Simulation summary

- CrCoB [Fmmm, No. 69]: r²SCAN total magnetic moment per atom 0.51 μB per atom
- SrGaTaO5 [C2/c], (010) surface, 9.2 Å film: r²SCAN VBM depth below vacuum 5.81 eV
- MgY2Cu2 [P4/mbm], (100) surface, 3.8 Å film: HSE calculated band gap Eg 0.00 eV
- L12 AuCu3 [Pm-3m], Pt substituting for Cu, 1 in 24: r2SCAN+SOC (remark: doubtful: it includes the strain energy of another functional's geometry) substitution energy -0.23 eV
- Zr2TaGe2 [P4/mbm]: BEEF-vdW E_form -0.69 eV per atom
- layered perovskite Sr2VO4, Y_Sr, 1 of 10 replaced: r²SCAN mean density of states in a window of roughly ±0.4 eV centred on EF 0.227 states/eV per atom, spin polarisation in the vicinity of the Fermi level 96.20 %, total spin moment per cell 6 μ_B, maximum spin magnetic moment on a single atom 1.190 μ_B
- NbIr2 [P-1, No. 2]: GGA-PBEsol cell volume per atom 15.1 Å³ per atom
- SrIrZnO5 [C2/c], neutral Zn vacancy, 32-atom cell, from the pure elements: r2SCAN+D3(BJ) (remark: doubtful: it includes the strain energy of another functional's geometry) formation enthalpy 4.38 eV